First-principles data

* an N vacancy near the interface of pseudomorphic Al0.5Ga0.5N on GaN(0001), 4.2 Å into the GaN from interface 1, the Ga face, (0001), of GaN against Al0.5Ga0.5N, at a site bonded to 4 Ga: HSE06 hybrid DFT (remark: one site in one model; a metastable level; this method missed its lab check) defect level above the GaN VBM for a change of charge from +3 to +2 with atoms frozen in the initial-state geometry 1.47 eV, reorganization energy in the final charge state, q = +3 → +2 0.95 eV, defect level above the GaN VBM for a change of charge from +2 to +3 with atoms frozen in the initial-state geometry -0.34 eV, reorganization energy in the final charge state, q = +2 → +3 0.86 eV, mass-weighted atomic displacement on charge capture or emission, ΔQ (+3/+2) 3.9 amu^½ Å
* a Ga vacancy near the interface of SiO2 on the polar faces of GaN, 3.9 Å into the GaN from interface 2, the N face, (000-1), of GaN against SiO2, at a site bonded to 4 N: HSE06 hybrid DFT (remark: one site in one model; a metastable level; the defect moves or rebonds away from this site; not converged with the cell's size; an unsure charge correction; this method missed its lab check; includes rebonding) defect level above the GaN VBM for a change of charge from +3 to +2 with atoms frozen in the initial-state geometry 2.30 eV, reorganization energy in the final charge state, q = +3 → +2 1.10 eV, defect level above the GaN VBM for a change of charge from +2 to +3 with atoms frozen in the initial-state geometry 0.07 eV, reorganization energy in the final charge state, q = +2 → +3 1.14 eV, mass-weighted atomic displacement on charge capture or emission, ΔQ (+3/+2) 4.6 amu^½ Å
* a Ga vacancy near the interface of pseudomorphic Al0.25Ga0.75N on GaN(0001), 1.6 Å into the GaN from interface 2, the N face, (000-1), of GaN against Al0.25Ga0.75N, at a site bonded to 4 N: HSE06 hybrid DFT (remark: one site in one model; a metastable level; the defect moves or rebonds away from this site; a broken-symmetry spin state; this method missed its lab check; includes rebonding) defect level above the GaN VBM for a change of charge from +2 to +1 with atoms frozen in the initial-state geometry 2.00 eV, reorganization energy in the final charge state, q = +2 → +1 1.11 eV, mass-weighted atomic displacement on charge capture or emission, ΔQ (+2/+1) 12.0 amu^½ Å
* an O vacancy near the interface of Al2SiO5 on GaN(0001), 2.5 Å into the amorphous Al2SiO5 from interface 2, the N face, (000-1), of GaN against Al2SiO5, at a site bonded to 1 Al + 1 Si: HSE06 hybrid DFT (remark: one site in one model; a metastable level; a nearby site is lower; a lower state of another sort isn't counted; not converged with the cell's size; a lower structure may be missing; this method missed its lab check; includes rebonding) defect level above the GaN VBM for a change of charge from +1 to +2 with atoms frozen in the initial-state geometry 0.24 eV, reorganization energy in the final charge state, q = +1 → +2 2.16 eV, mass-weighted atomic displacement on charge capture or emission, ΔQ (+2/+1) 4.1 amu^½ Å
* O-vacancy defect near the interface between HfO2 and GaN(0001), a-HfO2/GaN(0001) Ga-face, interface 1, 3.0 Å into the a-HfO2, site bonded to 3 Hf: HSE06 hybrid DFT (remark: one site in one model; one charge is only metastable; the glass itself may hold the carrier; includes a wider rearrangement of the stack; the defect moves or rebonds away from this site; this method missed its lab check; includes rebonding) defect level above the GaN VBM for a change of charge from 0 to +1 with atoms frozen in the initial-state geometry 1.91 eV, mass-weighted atomic displacement on charge capture or emission, ΔQ (+1/0) 19.0 amu^½ Å